DFT results

Formula; Space group; System; Theory; Remark; Result; measured
diamond-cubic germanium; Fd3̄m; -; DFT (LDA); -; density of electronic states g(E) within roughly 0.2 eV on either side of the Fermi level 0.025 states/eV per atom; -
monoclinic InGa₅P₆; Cm; +3% biaxial strain in the (001) plane, other dimensions held; PBE0@PBE; -; calculated minimum direct band gap 2.065 eV; -
tetragonal LuTlTe₂; I4/mcm; -; mBJ; -; orientationally averaged effective hole mass (harmonic average) 0.418 m_e; -
hexagonal ZrHfInC; P6̄m2; -; PET-OMat-S (machine-learned potential); -; K0 117 GPa; -
thallium monobromide; -; atomically thin sheet; DFT (PBEsol); without LO-TO splitting; highest-frequency Γ mode without LO–TO splitting 115 1/cm; -
orthorhombic zirconium(IV) silicate; Cmmm; -; GW (G₀W₀@PBE); -; calculated band gap 3.21 eV; ZrSiO4 (phase not stated): band gap = 6.5 eV (approximate)
tetragonal HfNbCN; P4/mmm; -; DFT (PBEsol); without LO-TO splitting; highest-frequency Γ mode without LO–TO splitting 598 1/cm; -
monoclinic ordered YTa₀.₅Nb₀.₅O₄; C2; +1.5% uniaxial strain along [001]; DFT (PBE); -; CBM effective mass 3.18 m_e; -
hexagonal Ti₆SeS₅; P6̄m2; +1.5% biaxial strain in the (0001) plane; PET-OMat-S (machine-learned potential); -; V/N 15.5 A^3/atom; -
ScInN2; R-3m; +0.75% biaxial strain in the (0001) plane; AM05; -; wavenumber of the lowest-lying optical phonon at the Brillouin zone centre (negative if imaginary) 134.4 1/cm; -
monoclinic platinum diarsenide; C2/c; on the lattice of NiAs2; TPSS; -; calculated band gap 0.48 eV; unstrained PtAs2 (Pa-3): band gap = 0.8 eV (polycrystal, thermal gap, approximate, sintered sample, from 700-1000 K data, resistivity vs temperature)
trigonal TiSn₃S₃Se₅; P3m1; +0.5% biaxial strain in the (0001) plane; DFT (r2SCAN); doubtful; CBM effective mass 0.83 m_e; -
monoclinic LiAg₂; P2/m; +1.5% uniaxial strain along [010], other dimensions held; DFT (LDA); -; "mean NN distance 2.677 Å; distance from lithium to the closest atom in its first coordination shell 2.651 Å; maximum first-shell Li–neighbour separation r_max 3.113 Å"; -
orthorhombic Ni₃Cu₃Sn₂; Amm2; -0.75% biaxial strain in the (001) plane; DFT (PBEsol); -; V/N 13.0 A^3/atom; -
hexagonal lithium niobite; P6₃/mmc; -0.5% biaxial strain in the (0001) plane; GW (G₀W₀@PBE); -; calculated minimum direct band gap 2.459 eV; -
trigonal Ge₄PbC₃; P3m1; -; DFT (PBE); -; E_form 0.83 eV per atom; -
rhombohedral AlBAs₂; R3m; on the lattice of AlBP2; DFT (r2SCAN); without LO-TO splitting; highest-frequency Γ mode without LO–TO splitting 718 1/cm; -
KBr; Fm-3m; on the lattice of KI; SevenNet-0+D3(BJ) (machine-learned potential); -; "speed of sound (longitudinal, polycrystalline) 1.908 km s⁻¹; transverse sound velocity vt of the polycrystalline aggregate 0.967 km s⁻¹; θD from elastic constants 91.93 K"; "unstrained KBr (NaCl structure, Fm-3m): longitudinal speed of sound = 3.032 km/s (polycrystal, derived from elastic constants and density, VRH average); unstrained KBr (rock salt, Fm-3m): transverse speed of sound = 1.696 km/s (single crystal, 300 K, Hill average of single-crystal constants, ultrasonic pulse), Debye temperature = 177 K"
hexagonal Na₆SiSe; P6̄m2; -; DFT (PBEsol); -; E_form -0.28 eV per atom; -
monoclinic Cd₄HgZnS₆; Cm; at 3 GPa; DFT (PBE); -; "lattice constant a 17.83 Å; length of lattice vector b 4.064 Å; lattice parameter c 8.160 Å; density 5.242 g/cm3; mean NN distance 2.460 Å; distance from mercury to the closest atom in its first coordination shell 2.534 Å"; -
Co2NiIn3; P-3m1; -; DFT (PBE); -; calculated band gap 0.00 eV; -
monoclinic IrCu₅; C2/m; -; DFT (PBE); doubtful: it includes the strain energy of another functional's geometry; E_form 0.07 eV per atom; -
hexagonal Ge₅C; P6̄2m; +1% biaxial strain in the (0001) plane; GFN1-xTB (tight binding); -; V/N 20.0 A^3/atom; -
cubic strontium hydride fluoride; F4̄3m; +1.5% biaxial strain in the (001) plane; DFT (PBEsol); -; "elastic strain energy 2.013 meV/atom; direction-averaged in-plane stress σip (positive for tension) 1.566 GPa"; -